Computed values

GaP (space group F-43m) doped with Sn to 1.5×10²¹ cm⁻³ (6.25% substitution of Ga), periodically repeated neutral dopants, lattice constants fixed at the undoped r2SCAN values, no SOC; r²SCAN (remark: not checked against measurements); EV(doped) − EV(undoped) with the host cores aligned: -0.068 eV; unfolded spectral weight of the valence band maximum: 99 %; projection of the VBM state onto Sn: 1.5 %; CBM shift upon doping, with host-core alignment: -0.138 eV; Bloch spectral weight of the CB edge: 95 %; proportion of the CBM wavefunction residing on Sn: 10 %
Zr-substituted R3m InGaZnO4 (Zn-site fraction 4%, dopant density 4.9×10²⁰ cm⁻³), non-SOC calculation, crystal with distinct Ga and Zn layers, ordered array of charge-neutral dopants, undoped lattice constants from r2SCAN; r²SCAN (remark: not checked against measurements); EV(doped) − EV(undoped) with the host cores aligned: -0.029 eV; unfolded spectral weight of the valence band maximum: 84 %; projection of the VBM state onto Zr: 0.1 %; CBM shift upon doping, with host-core alignment: -0.025 eV; Bloch spectral weight of the CB edge: 99 %; proportion of the CBM wavefunction residing on Zr: 0.3 %
γ-InSe (R3m) with 3.12 % of the Se atoms substituted by P, i.e. 5.3×10²⁰ P per cm³, bulk, neutral dopants in a periodic supercell, site with 3 In neighbors below the layer midplane (along z), pristine r2SCAN+rVV10 lattice constants, 3m site symmetry, SOC neglected; LAK on r2SCAN+rVV10 geometries (remark: not checked against measurements; another form is close in energy, and other methods may prefer it); EV(doped) − EV(undoped) with the host cores aligned: 0.134 eV; unfolded spectral weight of the valence band maximum: 90 %; projection of the VBM state onto P: 8.8 %; CBM shift upon doping, with host-core alignment: 0.055 eV; Bloch spectral weight of the CB edge: 99 %; proportion of the CBM wavefunction residing on P: 1.0 %
Cl_Se-doped wurtzite CdSe (P63mc, 6.25% of Se sites, 1.1×10²¹ cm⁻³), neutral dopants in a periodic supercell, lattice constants fixed at the undoped r2SCAN+rVV10 values, without SOC; r²SCAN (remark: not checked against measurements); EV(doped) − EV(undoped) with the host cores aligned: -0.056 eV; unfolded spectral weight of the valence band maximum: 86 %; projection of the VBM state onto Cl: 0.3 %; CBM shift upon doping, with host-core alignment: -0.157 eV; Bloch spectral weight of the CB edge: 98 %; proportion of the CBM wavefunction residing on Cl: 2.2 %
AlP (F-43m) with O on 6.25% of the P sites (1.5×10²¹ cm⁻³), periodic array of neutral dopants, at the undoped r2SCAN lattice, site symmetry 3m, no spin-orbit coupling; LAK on r2SCAN geometries (remark: not checked against measurements); EV(doped) − EV(undoped) with the host cores aligned: -0.040 eV; unfolded spectral weight of the valence band maximum: 83 %; projection of the VBM state onto O: 1.0 %; VBM spin splitting (minority − majority): 0.020 eV; CBM shift upon doping, with host-core alignment: 0.033 eV; Bloch spectral weight of the CB edge: 81 %
gallium-doped InAs (F-43m) with a dopant concentration of 2.8×10²⁰ atoms/cm³ (1.56% of the indium replaced), neutral dopants in a periodic supercell, lattice constants fixed at the undoped r2SCAN+rVV10 values, without SOC; TASK on r2SCAN geometries (remark: not checked against measurements); EV(doped) − EV(undoped) with the host cores aligned: -0.003 eV; unfolded spectral weight of the valence band maximum: 100 %; projection of the VBM state onto Ga: 0.2 %; CBM shift upon doping, with host-core alignment: -0.019 eV; Bloch spectral weight of the CB edge: 100 %; proportion of the CBM wavefunction residing on Ga: 1.3 %
2H-stacked MoS2 (P63/mmc) in which nitrogen substitutes for 1.56% of the sulfur atoms (impurity density 5.8×10²⁰ cm⁻³), layered bulk crystal, periodic neutral dopants, pristine r2SCAN+rVV10 cell, no SOC; LAK on r2SCAN+rVV10 geometries (remark: not checked against measurements); EV(doped) − EV(undoped) with the host cores aligned: 0.133 eV; unfolded spectral weight of the valence band maximum: 84 %; projection of the VBM state onto N: 4.0 %; CBM shift upon doping, with host-core alignment: 0.043 eV; Bloch spectral weight of the CB edge: 95 %; proportion of the CBM wavefunction residing on N: 0.1 %
2H-WS2 (P63/mmc) with 6.25% of the S atoms replaced by Cl (2.3×10²¹ cm⁻³), bulk layered host, neutral dopants in periodic supercell geometry, lattice held at undoped r2SCAN+rVV10 values, site sym. 3m, w/o SOC; r2SCAN on r2SCAN+rVV10 geometries (remark: not checked against measurements; another form is close in energy, and other methods may prefer it); EV(doped) − EV(undoped) with the host cores aligned: -0.071 eV; unfolded spectral weight of the valence band maximum: 97 %; projection of the VBM state onto Cl: 0.5 %; CBM shift upon doping, with host-core alignment: -0.217 eV; Bloch spectral weight of the CB edge: 82 %; proportion of the CBM wavefunction residing on Cl: 4.3 %
bismuth-doped InSb (F-43m) with a dopant concentration of 4.5×10²⁰ atoms/cm³ (3.12% of the antimony replaced), neutral dopants in a periodic supercell, lattice constants fixed at the undoped r2SCAN+rVV10 values, without SOC; HSE06 on r2SCAN geometries (remark: not checked against measurements); EV(doped) − EV(undoped) with the host cores aligned: 0.016 eV; unfolded spectral weight of the valence band maximum: 100 %; projection of the VBM state onto Bi: 2.6 %; CBM shift upon doping, with host-core alignment: -0.027 eV; Bloch spectral weight of the CB edge: 99 %; proportion of the CBM wavefunction residing on Bi: 1.5 %
HfS2 (P-3m1) with 2.08% Ta substitution for Hf (3.1×10²⁰ cm⁻³), layered bulk crystal, periodic neutral dopants, pristine r2SCAN+rVV10 cell, no SOC; TASK on r2SCAN+rVV10 geometries (remark: not checked against measurements); EV(doped) − EV(undoped) with the host cores aligned: 0.000 eV; unfolded spectral weight of the valence band maximum: 100 %; projection of the VBM state onto Ta: 0.0 %; VBM spin splitting (minority − majority): 0.001 eV; CBM shift upon doping, with host-core alignment: -0.032 eV; Bloch spectral weight of the CB edge: 61 %
3C-SiC (F-43m) with Pb on 1.56% of the Si sites (7.6×10²⁰ cm⁻³), periodic array of neutral dopants, at the undoped r2SCAN lattice, no spin-orbit coupling; TASK on r2SCAN geometries (remark: not checked against measurements); EV(doped) − EV(undoped) with the host cores aligned: 0.045 eV; unfolded spectral weight of the valence band maximum: 87 %; projection of the VBM state onto Pb: 3.5 %; CBM shift upon doping, with host-core alignment: 0.036 eV; Bloch spectral weight of the CB edge: 98 %; proportion of the CBM wavefunction residing on Pb: 1.5 %
germanium-doped GaP (F-43m) with a dopant concentration of 7.7×10²⁰ atoms/cm³ (3.12% of the gallium replaced), periodically repeated neutral dopants, lattice constants fixed at the undoped r2SCAN values, no SOC; r²SCAN (remark: not checked against measurements; its carriers are neither clearly free nor bound); EV(doped) − EV(undoped) with the host cores aligned: -0.035 eV; unfolded spectral weight of the valence band maximum: 100 %; projection of the VBM state onto Ge: 0.5 %